DFT results

HSE06 ΔSCF on r2SCAN geometries gives an In atom (neighbours O at 2.10, 2.10, 2.21 and 2.21 Å; H at 1.85 Å; nearest metal Ga at 3.18 Å; 1.85 Å from the defect) at an O vacancy holding one H (charge +1; as H on metal; the missing O was bonded to 3 Ga; nearest metals Ga at 1.6 Å, Ga at 2.1 Å, Ga at 2.7 Å, Ga at 2.8 Å and In at 3.3 Å) in amorphous InGaZnO4 quenched at 3 K/ps (remark: not checked against measurements; a learned potential made the glass; includes a lasting rearrangement of the glass; without the cell's charged background, about 0.2 eV higher per unit of positive charge) an In 3d core-level binding energy shift relative to the In average in the defect-free film of -0.17 eV.